{"formula": "HfSi2", "sg": "Cmcm", "case": "C49 structure, axes c < a < b, in tension along [010], other stresses relaxed", "xc": "DFT (r2SCAN)", "remark": "not checked against measurements", "engineering strain at the peak of the tensile stress–strain curve [%]": 20}
{"formula": "CdS", "sg": "P63mc", "case": "wurtzite structure, in tension along [10-10], other stresses relaxed", "xc": "DFT (PBEsol)", "remark": "not checked against measurements; the crystal gives way abruptly", "engineering strain at the peak of the tensile stress–strain curve [%]": 20.6}
{"formula": "aluminum phosphide", "sg": "F-43m, #216", "case": "under uniaxial tension along [100], all other stress components relaxed", "xc": "RPBE", "remark": "not checked against measurements; in r2SCAN an instability sets in before the peak", "engineering strain at the peak of the tensile stress–strain curve [%]": 35}
{"formula": "Ge3N4", "sg": "P63/m", "case": "β-Si3N4-type structure, in tension along [0001], other stresses relaxed", "xc": "DFT (PBEsol)", "remark": "not checked against measurements", "engineering strain at the peak of the tensile stress–strain curve [%]": 20}
{"formula": "ruthenium", "sg": "Fm-3m, #225", "case": "under uniaxial tension along [210], all other stress components relaxed", "xc": "DFT (r2SCAN)", "remark": "not checked against measurements; in r2SCAN an instability sets in before the peak", "engineering strain at the peak of the tensile stress–strain curve [%]": 16.1}
{"formula": "zirconium disulfide", "sg": "P-3m1, #164", "case": "1T, tension along [0001], other stresses relaxed", "xc": "optB88-vdW", "remark": "not checked against measurements", "engineering strain at the peak of the tensile stress–strain curve [%]": 12.5}
{"formula": "lithium fluoride", "sg": "Fm-3m, #225", "case": "under uniaxial tension along [111], all other stress components relaxed", "xc": "RPBE", "remark": "not checked against measurements; in r2SCAN an instability sets in before the peak", "engineering strain at the peak of the tensile stress–strain curve [%]": 45}
{"formula": "MoS2", "sg": "P63/mmc", "case": "2H polytype, in tension along [0001], other stresses relaxed", "xc": "r2SCAN+rVV10", "remark": "not checked against measurements", "engineering strain at the peak of the tensile stress–strain curve [%]": 11.3}